| compound | symmetry | case | theory | remark | result | measured |
|---|---|---|---|---|---|---|
| YGa2 | #194 | same cell size and shape as CaGa2 | HSE06 hybrid DFT | - | calculated electronic band gap 0.0 eV | unstrained YGa2 (C32, P6/mmm): band gap 0 eV (a metal, no gap) |
| ordered In0.2Al0.8As0.8Sb0.2 | #44 | - | DFT (PBEsol) | - | V/N 25 Å³/atom | - |
| MgVO3 | Cmcm | -3% uniaxial strain along [001] | DFT (PBEsol) | - | largest on-site spin moment 0.752 μB; strain energy Es 7.659 meV atom⁻¹; uniaxial stress (tension positive) -5.903 GPa | - |
| NbMoN | #129 | biaxially strained by -2% in the (001) plane | PBEsol+DMFT | - | maximum long-time d-shell magnetic moment in the paramagnetic phase 0.066 μB; largest unscreened (instantaneous) d-shell local moment 1.722 μB; mass enhancement m*/m 1.094 | - |
| ordered Ba0.75Ca0.25Se | #123 | under uniaxial strain of -4.5% in the [110] direction | r²SCAN+D3(BJ)-ATM | - | V/N 33 Å³/atom | - |
| ordered InP0.25As0.5Sb0.25 | #111 | - | r2SCAN meta-GGA | - | V/N 29 Å³/atom | - |
| rhombohedral WS2 | - | under uniaxial strain of +1.2% in the [1-100] direction | r²SCAN+D3(BJ) | - | lattice parameter along the a axis 3.197 Å; c-axis length 18.51 Å; density 7.593 g/cc; ⟨dNN⟩ 2.405 Å; minimum first-shell distance around W 2.405 Å; maximum first-shell bond length around tungsten 2.416 Å | unstrained WS2 (3R, R3m): a = 3.158, c = 18.49 Å, density 7.73 g/cm³ |
| ordered CsRb0.5K0.5ClF | #10 | - | optPBE-vdW | doubtful | mh* (harmonic average over directions) 4.633 m_e | - |
| ZnHg2Te3 | #24 | - | r²SCAN+rVV10 | - | density of electronic states g(E) within roughly 0.4 eV on either side of the Fermi level 0.059 states/eV per atom | - |
| Na2RhO2F | #164 | - | SOGGA11 | - | stiffness matrix element C33 138.3 GPa; stiffness matrix element C44 42.02 GPa; νH 0.244; aggregate compressional wave velocity VP 5.880 km s⁻¹; aggregate shear-wave velocity VS 3.423 km s⁻¹; Debye temperature (elastic) 491.9 K | - |
| InGaAl2N4 | P-42m | +2% biaxial strain in the (001) plane, other dimensions held | DFT (PBEsol) | - | strain energy Es 11.05 meV atom⁻¹; average in-plane stress (tensile positive) 7.291 GPa | - |
| Ag2CdGeTe2Se2 | #5 | biaxially strained by -0.75% in the (100) plane | r2SCAN meta-GGA | - | calculated electronic band gap 0.3 eV | - |